DFT results

* W (space group Im-3m), randomly placed Ge atoms on W sites, 3.0 per 100 lattice sites: PBEsol minimum Ge–Ge nearest-neighbor distance 2.88 Å, d_min(Ge–W) 2.67 Å, minimum W–W nearest-neighbor distance 2.67 Å